## TiNiPt₆ in P4/mmm
r²SCAN results
ΔEf: -0.5 eV/atom

## Er₃Ag₃Ga₈ in Immm
r²SCAN results
ΔEf: -0.5 eV/atom

## ThNiSi₃ in Cmmm
r²SCAN results
ΔEf: -0.7 eV/atom

## SnSi₂O₆ in C2/c
r²SCAN results
ΔEf: -2.6 eV/atom